Calculated properties

gas-phase reaction AsH2(OiPr) → AsH2 + OiPr
functional: PBE0-D3(BJ)
r(As-O), leaving ligand, reactant geometry: 1.781 Å
total Mayer-Wiberg bond order to the leaving ligand: 0.85
inverse compliance constant of the breaking bond: 357 N/m
QTAIM charge of the leaving ligand in the reactant: -0.59 e
unrelaxed electronic dissociation energy: 287 kJ mol⁻¹

gas-phase reaction AsMe2(OSiMe3) → AsMe2 + OSiMe3
functional: PBE0-D3(BJ)
r(As-O), leaving ligand, reactant geometry: 1.798 Å
total Mayer-Wiberg bond order to the leaving ligand: 0.79
inverse compliance constant of the breaking bond: 330 N/m
QTAIM charge of the leaving ligand in the reactant: -0.62 e
unrelaxed electronic dissociation energy: 363 kJ mol⁻¹